First-principles data

We ran RPBE//rev-vdW-DF2 on CH$_3$NH$_2$ on the (321) surface of molybdenum (remark: the same calculation in rev-vdW-DF2 missed its lab check on binding energies) and found that its Gibbs free energy change on adsorption (harmonic) at 200 °C and 10 Pa is 0.43 eV, its Gibbs free energy change on adsorption (harmonic) at 300 °C and 10 Pa is 0.66 eV and its Gibbs free energy change on adsorption (harmonic) at 400 °C and 10 Pa is 0.90 eV.
When CpH adsorbed on Mo/N-terminated β-Mo2N(001) is calculated with RPBE//rev-vdW-DF2 (remark: the same calculation in rev-vdW-DF2 missed its lab check on binding energies), the Gibbs free energy change on adsorption (harmonic) at 200 °C and 10 Pa is 0.20 eV, the Gibbs free energy change on adsorption (harmonic) at 300 °C and 10 Pa is 0.50 eV and the Gibbs free energy change on adsorption (harmonic) at 400 °C and 10 Pa is 0.79 eV.
We ran optB88-vdW//rev-vdW-DF2 on Al(Me-amd)(C$_2$H$_5$)$_2$ on RhAl(110) terminated by both Al and Rh (Me-amd: N,N'-dimethylacetamidinate) (remark: the same calculation in rev-vdW-DF2 missed its lab check on binding energies) and found that its Gibbs free energy change on adsorption (harmonic) at 200 °C and 10 Pa is -0.16 eV, its Gibbs free energy change on adsorption (harmonic) at 300 °C and 10 Pa is 0.19 eV and its Gibbs free energy change on adsorption (harmonic) at 400 °C and 10 Pa is 0.54 eV.
When SiH(CH$_3$)$_3$ on the (111) surface of copper is calculated with r2SCAN+rVV10//rev-vdW-DF2 (remark: the same calculation in rev-vdW-DF2 missed its lab check on binding energies), the Gibbs free energy change on adsorption (harmonic) at 200 °C and 10 Pa is 0.41 eV, the Gibbs free energy change on adsorption (harmonic) at 300 °C and 10 Pa is 0.64 eV and the Gibbs free energy change on adsorption (harmonic) at 400 °C and 10 Pa is 0.85 eV.
When the cyclo-CH$_2$CH$_2$CH$_2$CH$_2$CH$_2$ adsorption structure on Ir(211) is calculated with rev-vdW-DF2 (remark: this method missed its lab check on binding energies), the Gibbs free energy change on adsorption (harmonic) at 200 °C and 10 Pa is 0.38 eV, the Gibbs free energy change on adsorption (harmonic) at 300 °C and 10 Pa is 0.62 eV and the Gibbs free energy change on adsorption (harmonic) at 400 °C and 10 Pa is 0.86 eV.
We ran r2SCAN+rVV10//rev-vdW-DF2 on SiBr$_3$CH$_3$ surface species on an MoSi$_2$(112) slab (tetragonal, Si-terminated) (remark: the same calculation in rev-vdW-DF2 missed its lab check on binding energies) and found that its Gibbs free energy change on adsorption (harmonic) at 200 °C and 10 Pa is 0.74 eV, its Gibbs free energy change on adsorption (harmonic) at 300 °C and 10 Pa is 1.00 eV and its Gibbs free energy change on adsorption (harmonic) at 400 °C and 10 Pa is 1.25 eV.
We ran r2SCAN+rVV10//rev-vdW-DF2 on HI on CsCl-type RuSi(110) terminated by both Ru and Si (remark: the same calculation in rev-vdW-DF2 missed its lab check on binding energies) and found that its Gibbs free energy change on adsorption (harmonic) at 200 °C and 10 Pa is 0.42 eV, its Gibbs free energy change on adsorption (harmonic) at 300 °C and 10 Pa is 0.63 eV and its Gibbs free energy change on adsorption (harmonic) at 400 °C and 10 Pa is 0.85 eV.
When the cyclo-CH$_2$CH$_2$CH$_2$CH$_2$CHCH adsorption structure on Ru(0001) is calculated with optB88-vdW//rev-vdW-DF2 (remark: the same calculation in rev-vdW-DF2 missed its lab check on binding energies), the Gibbs free energy change on adsorption (harmonic) at 200 °C and 10 Pa is -0.13 eV, the Gibbs free energy change on adsorption (harmonic) at 300 °C and 10 Pa is 0.14 eV and the Gibbs free energy change on adsorption (harmonic) at 400 °C and 10 Pa is 0.41 eV.
We ran optB88-vdW//rev-vdW-DF2 on Al(CH3CH(CH2)CH3)2Cl* on Al-terminated Al3Ti(110) (remark: the same calculation in rev-vdW-DF2 missed its lab check on binding energies; some starts fell apart, so it may be short-lived) and found that its Gibbs free energy change on adsorption (harmonic) at 200 °C and 10 Pa is -0.03 eV, its Gibbs free energy change on adsorption (harmonic) at 300 °C and 10 Pa is 0.27 eV and its Gibbs free energy change on adsorption (harmonic) at 400 °C and 10 Pa is 0.56 eV.
When AlF$_2$I adsorbed on the Al-terminated (110) surface of γ-TiAl is calculated with optB88-vdW//rev-vdW-DF2 (remark: the same calculation in rev-vdW-DF2 missed its lab check on binding energies), the Gibbs free energy change on adsorption (harmonic) at 200 °C and 10 Pa is -0.94 eV, the Gibbs free energy change on adsorption (harmonic) at 300 °C and 10 Pa is -0.67 eV and the Gibbs free energy change on adsorption (harmonic) at 400 °C and 10 Pa is -0.40 eV.
When CH2CCH2 adsorbed on Si-terminated NiSi2(111) is calculated with optB88-vdW//rev-vdW-DF2 (remark: the same calculation in rev-vdW-DF2 missed its lab check on binding energies), the Gibbs free energy change on adsorption (harmonic) at 200 °C and 10 Pa is -0.58 eV, the Gibbs free energy change on adsorption (harmonic) at 300 °C and 10 Pa is -0.30 eV and the Gibbs free energy change on adsorption (harmonic) at 400 °C and 10 Pa is -0.02 eV.
We ran r2SCAN+rVV10//rev-vdW-DF2 on CH2CHCCH adsorbed on Si-terminated PtSi(011) (axes b < a < c) (remark: the same calculation in rev-vdW-DF2 missed its lab check on binding energies) and found that its Gibbs free energy change on adsorption (harmonic) at 200 °C and 10 Pa is -1.88 eV, its Gibbs free energy change on adsorption (harmonic) at 300 °C and 10 Pa is -1.59 eV and its Gibbs free energy change on adsorption (harmonic) at 400 °C and 10 Pa is -1.30 eV.
When AlF$_2$I on Al/Ir-terminated IrAl(110) is calculated with RPBE//rev-vdW-DF2 (remark: the same calculation in rev-vdW-DF2 missed its lab check on binding energies; a pose with a barely broken bond is lower; some starts fell apart, so it may be short-lived), the Gibbs free energy change on adsorption (harmonic) at 200 °C and 10 Pa is -0.36 eV, the Gibbs free energy change on adsorption (harmonic) at 300 °C and 10 Pa is -0.09 eV and the Gibbs free energy change on adsorption (harmonic) at 400 °C and 10 Pa is 0.18 eV.
We ran RPBE//rev-vdW-DF2 on CH$_3$NCCH$_2$ adsorbed on the Si-terminated CoSi$_2$(111) surface (remark: the same calculation in rev-vdW-DF2 missed its lab check on binding energies) and found that its Gibbs free energy change on adsorption (harmonic) at 200 °C and 10 Pa is 0.09 eV, its Gibbs free energy change on adsorption (harmonic) at 300 °C and 10 Pa is 0.38 eV and its Gibbs free energy change on adsorption (harmonic) at 400 °C and 10 Pa is 0.67 eV.
When CH$_2$NH on Ni/Si-terminated NiSi(111) is calculated with rev-vdW-DF2 (remark: this method missed its lab check on binding energies), the Gibbs free energy change on adsorption (harmonic) at 200 °C and 10 Pa is -1.05 eV, the Gibbs free energy change on adsorption (harmonic) at 300 °C and 10 Pa is -0.77 eV and the Gibbs free energy change on adsorption (harmonic) at 400 °C and 10 Pa is -0.49 eV.
We ran optB88-vdW//rev-vdW-DF2 on AlH$_2$F on Al/Ni-terminated NiAl(110) (remark: the same calculation in rev-vdW-DF2 missed its lab check on binding energies) and found that its Gibbs free energy change on adsorption (harmonic) at 200 °C and 10 Pa is -0.64 eV, its Gibbs free energy change on adsorption (harmonic) at 300 °C and 10 Pa is -0.38 eV and its Gibbs free energy change on adsorption (harmonic) at 400 °C and 10 Pa is -0.12 eV.